Simulation summary

bond-breaking step CH₃CH₂OH* → CH₂CH₂OH* + H* on chlorine-precovered iridium (111), 7.8 Cl nm⁻², in-plane cell area 1.03 nm²; harmonic transition-state theory on r2SCAN+rVV10//rev-vdW-DF2 (remark: the same calculation in rev-vdW-DF2 missed its lab check on clean surfaces' barriers; the layer rearranges into a higher form than its reference, and a lower one may exist; the barrier may be too high, as the path starts above the reactants' lowest state; the search may have missed a lower arrangement of the layer); log10 of the forward rate coefficient in s⁻¹ at 200 °C -2.0; log10 of the forward rate coefficient in s⁻¹ at 300 °C 0.3; log10 of the forward rate coefficient in s⁻¹ at 400 °C 2.0; log10 of the reverse rate coefficient in s⁻¹ per surface site at 300 °C, for unit coverages of the reacting species 10.1
pristine Cu(111), O atom (bonded to C and Ge, and to Cu of the surface; O-C 1.43 Å, O-Ge 1.87 Å, O-surface Cu 2.04 Å) of intact adsorbed Ge(OMe)4, adsorbed at an areal density of 1.14/nm²; r2SCAN on r2SCAN+rVV10 geometries (remark: at best metastable, as a reacted form is lower); ground-state q_Bader(O) -1.18 e; Bader charge on O in the core-hole state, including the charge of the hole -0.73 e; ΔN_Bader of the adsorbate (core-hole state minus ground state, overestimates charge transfer) 0.57
an antiparallel bilayer of MgCl2 on HfS2 in AbC BaC stacking, sites lettered from the bottom, anions in capitals, strained to a common lattice; rev-vdW-DF2 with spin-orbit coupling (remark: not checked against measurements); E_VBM(Γ) − E_vac (top side) -6.377 eV; contribution of layer 1 from the bottom to the valence band maximum 100 %; contribution of layer 2 from the bottom to the valence band maximum 0.00 %; E_CBM at M w.r.t. the vacuum above the top surface -5.261 eV; contribution of layer 1 from the bottom to the conduction band minimum 100 %; contribution of layer 2 from the bottom to the conduction band minimum 0.00 %
non-crystalline In-Zn oxide of metal composition In:Zn = 1:3, O atom (bonded to 4 Zn; 3.42 Å from the defect) at an O vacancy holding one H (charge -1; as H on metal; the missing O was bonded to 1 In and 3 Zn; nearest metals In at 1.5 Å, Zn at 1.8 Å, Zn at 1.9 Å, Zn at 2.2 Å and In at 3.3 Å); r2SCAN meta-GGA (remark: not checked against measurements; a learned potential made the glass; it may ionize in a larger cell; metals trap two of the electrons, and in HSE06 such forms are almost never as stable as charge +1; without the cell's charged background, about 0.2 eV higher per unit of positive charge; with the core hole its sign may differ); initial-state oxygen 1s core-electron binding energy minus its mean value in the film without defects -0.22 eV; change in the atom's initial-state O 1s binding energy on introducing the defect -0.06 eV
non-crystalline Ga-Zn oxide of metal composition Ga:Zn = 5:1, O atom (neighbours Ga at 1.82 Å (which has 4 O), Ga at 1.85 Å (4 O), Zn at 2.08 Å (4 O)), quenched sample no. 7, free of defects, convolved with a 1 eV broadening function, energies calibrated on the observed peak of ZnO; r2SCAN with half a core hole (remark: such values missed their lab check; a learned potential made the glass); O K-edge onset energy (σ = 0.25 Mb) 532.78 eV; spectral centroid Ec of the oxygen K-edge absorption in the range 528 to 548 eV 538.82 eV; O K-edge XANES peak energy (peak 1 of 2) 536.7 eV; energy position of oxygen K-edge XANES peak 2 of 2 544.2 eV
the gas-phase insertion MoOCl4 + GeH2 → MoO(GeH2Cl)Cl3; PBE0-D3(BJ)//ωB97X-D3(BJ) (remark: the same calculation in ωB97M-V missed its lab check on transition metals' reaction enthalpies); ΔrH(298 K) -225.7 kJ/mol
Nb-doped MgZnO₂ (Pmc2₁), 6.25% Nb_Zn, 1.3×10²¹ cm⁻³, ordered alloy, periodic array of neutral dopants, at the undoped r2SCAN lattice, site symmetry m; r2SCAN meta-GGA (remark: not checked against measurements); average first-shell distance around niobium 2.066 Å; d_min(Nb–NN) 2.026 Å; longest bond length around Nb 2.185 Å; Nb displacement from the substitutional site 0.33 Å; magnetic moment per impurity atom 2.02 μ_B; average distance from the original host atom to its nearest neighbors before substitution 1.982 Å
Si-H cleavage by OH⁻(aq) in SiH(SiH₃)₂-H (cluster model for Si), with 2 extra explicit water molecules and 1 M etchant, via an associative route; r2SCAN-D4/SMD//B3LYP-D4 (remark: this method missed its lab check; no saddle was found, so a constrained structure stands in for it); ΔG‡(TS2) with respect to the separated reactants for Si–H bond scission at 25 °C 47.4 kJ/mol
oxygen vacancy (V_O) close to the interface of ZnO(112̄0) with amorphous Al₂O₃, 5.5 Å into the ZnO from interface 1, total charge +2, reaction: H in the O vacancy + H on a nearby anion → the vacancy + H2; r2SCAN + transition-state theory with a kT/h prefactor (remark: one path at one site in one model; not checked against measurements); log10 of the ZPE-corrected reverse rate constant in s⁻¹ at 125 °C 7.9; log10 of the ZPE-corrected reverse rate constant in s⁻¹ at 400 °C 10.2
GaAl₃P₄ [P4̄3m], Ce(Ga), ordered alloy; HSE06 hybrid DFT (remark: not checked against measurements); only stable charge state 0.00 e
Si(110) surface covered with adsorbed chlorine, neutral N atom on Si's site, A = 1.25 nm² per surface cell; HSE06-D3(BJ)//r2SCAN+rVV10 (remark: r2SCAN+rVV10 missed its lab check; includes a rearrangement of the surface; includes the strain of a crowded layer); E_seg (layer 6 → layer 3), negative if favorable -0.09 eV; energy of the atom in the fourth layer relative to the sixth layer 0.00 eV
grain-boundary diffusion of O in the Σ9 (221)[11̄0] symmetric tilt boundary of bcc W; r2SCAN meta-GGA (remark: this method missed its lab check); Q ∥ [11̄0] (incl. any defect formation) 1.55 eV; Q ∥ [114̄] (incl. any defect formation) 1.55 eV; activation energy in the easiest direction minus the bulk value 1.38 eV; difference between grain-boundary and bulk activation energies plus segregation energy (lowest-barrier direction) -2.15 eV
α-cristobalite SiO₂(101) surface with 4.9 single silanol groups per nm², band of the bend of OH bonded to Si (mixed with the Si-O stretch of OH bonded to Si; motion of the slab's own bonds; one mode per cell) at the reacting site before the step O-H* + Hf(OEt)4 → O-Hf(OEt)3* + EtOH, in-plane cell area of 1.6 nm²; GGA-PBEsol (remark: not checked against measurements); absolute IR intensity A per cell (E-field perpendicular to the surface) 11 km/mol
HZO [Pc], W(Hf)-F(O) complex, polar orthorhombic phase, Hf and Zr in alternate (001) planes, charge +1, spin 1, on the O site with 2 Hf and 1 Zr at a mean 2.11 Å, about C1 symmetry, nucleus: O with 1 W at 2.07 Å, 2 Zr at 2.14 to 2.26 Å and 1 Hf at 2.24 Å, 2.07 Å from the atom with the most spin; PBEsol on HSE06 geometries; isotropic ¹⁷O HFCC 0.74 MHz; ¹⁷O anisotropic HFCC A_aniso (A∥ = A_iso + 2A_aniso) 2.71 MHz; ¹⁷O nuclear quadrupole coupling e²Qq/h -2.48 MHz; Voronoi atomic spin population ρ 0.072 electrons
the reaction Mo(Cp)* → Mo(cyclo[CCHCHCHCH])* + H* on Si-terminated Mo5Si3(110); RPBE//rev-vdW-DF2; activation energy from the adsorbed reactant 1.68 eV
silicon, Cuᵢ, charge 0, spin 1/2, about Td symmetry, nucleus: Si with 4 Si at 2.36 Å, 4.69 Å from the atom with the most spin, mean of 4 alike; HSE06 hybrid DFT (remark: probably depends on the cell's size; the isotropic part lacks core polarization); ²⁹Si principal hyperfine coupling constant (smallest in magnitude) -25.4 MHz; median-magnitude eigenvalue of A(²⁹Si) -25.4 MHz; largest-magnitude principal value of the ²⁹Si hyperfine tensor -26.4 MHz
pristine Pd(111), surface Pd atom (bonded to H and 9 Pd; level with the adsorbate-free surface's top heavy atom; one of 3 alike) beside reacted HBr (split into Br (on Pd) and H (on Pd)), adsorbed at an areal density of 0.95/nm²; r2SCAN on r2SCAN+rVV10 geometries (remark: other products may be lower); ground-state q_Bader(Pd) 0.01 e; Bader charge on Pd in the core-hole state, including the charge of the hole 0.19 e; highest minus lowest initial-state Pd 3d5/2 core-level shift (CLS) among like atoms 0.10 eV
gallium antimonide [F4̄3m], substitutional Si on the Ga site at the Sb-core 90° Shockley partial, Burgers vector 1/6⟨112⟩, line along ⟨110⟩, glide plane (111), core structure: glide set, with the double-period reconstruction, one defect per 17.3 Å of line; HSE06 on r2SCAN geometries (remark: not checked against measurements; includes the potential of a charged line, which depends on the cell; an electronic state is unsure); ε(+1/-1) − E_VBM,bulk at the core 0.27 eV; ε(-1/-3) − E_VBM,bulk at the core 0.39 eV
pristine Ta(110), surface Ta atom (bonded to 10 Ta, and to Cl and W of the adsorbate; 0.1 Å above the adsorbate-free surface's top heavy atom) beside the adsorbed product of the step WCl4* → WCl3* + Cl* (earlier: WCl5 dissociates at its bond to Cl), adsorbed at an areal density of 0.81/nm²; PBEsol ΔSCF on r2SCAN+rVV10 geometries (remark: its lab check passed, but had no case like this; the product may have lower forms); Ta 4f7/2 binding energy (referenced to the Fermi level, calibrated to one measured line) 22.14 eV; binding energy offset of the tantalum 4f7/2 photoemission peak from the substrate's own peak 0.57 eV
gas-phase reaction of AlH(CH₃)₂ with HN(CH₃)₂ to form Al(N(CH₃)₂)(CH₃)₂ by proton transfer and H₂ elimination; PBE0-D3(BJ)//ωB97X-D3(BJ) (remark: the same calculation in ωB97M-V missed its lab check on activation energies); singlet TS enthalpy relative to isolated reactants (T = 298 K) -17.4 kJ/mol
pristine (110) facet of GaP, recoil ejection of P from the surface, single recoil event of 11.29 eV, P knocked outward at 0° to the surface normal, starting 2.13 Å below the highest atom, 4 P-Ga bonds to the substrate, 1.25 nm² supercell at 0 K; r2SCAN molecular dynamics; m(P) within the atomic spheres at t = 65.72 fs 0.28 μ_B; m(P) within the atomic spheres at t = 77.92 fs 0.32 μ_B; m(P) within the atomic spheres at t = 96.17 fs 0.96 μ_B; m(P) within the atomic spheres at t = 115.81 fs 1.11 μ_B; m(P) within the atomic spheres at t = 135.89 fs 1.20 μ_B
C [Fd-3m], vanadium (V, which isn't a vacancy) on C's site, charge -1, spin 1, about Td symmetry, nucleus: V with 12 C at 1.82 to 2.57 Å, part of the defect and with the most spin; DD-PBE0 on HSE06 geometries (remark: not checked against measurements); CQ(⁵¹V) 0.00 MHz
polar orthorhombic (Pca21) Hf₀.₅Zr₀.₅O₂ with La on 6.25% of the cation sites and Ta on 6.25% of the cation sites, (001) film under 0% biaxial strain, one quasirandom Hf₁₄Zr₁₄La₂Ta₂O₆₄ supercell, lowest of the unconstrained polarization-reversal paths found, 32 f.u. reversed; r2SCAN meta-GGA (remark: not checked against measurements; its saddle is one of uniform reversal); ferroelectric switching barrier 29.5 meV per formula unit
a-InGaZnO (In:Ga:Zn = 1:3:6), defect-free, melt-quenched sample 5; HSE06 ΔSCF on r2SCAN geometries (remark: such values missed their lab check; a learned potential made the glass); change in the mean O 1s − In 3d binding energy difference relative to crystalline In₂O₃ 0.19 eV; shift in mean XPS binding energy difference (O 1s − Ga 2p), referenced to crystalline β-phase Ga₂O₃ -0.30 eV; change in the mean O 1s − Zn 2p binding energy difference relative to crystalline ZnO -0.28 eV